Simulation summary

crystal & system & method & remark & enthalpy at 298 K relative to the separated reactants [kJ/mol] \\
\hline
the reactant complex of the gas-phase reaction Mo(cyclo[CH2CHCHCHCHCHCH])(CO)2 + Si(NH2)4 → MoH(cyclo[CH2CHCHCHCHCHCH])(NHSi(NH2)3)(CO)2 & singlet; second reactant: a molecular model of an amino group; surface modeled: silicon nitride & r2SCAN-D4//ωB97X-D3(BJ) & not checked against measurements & -132.2 \\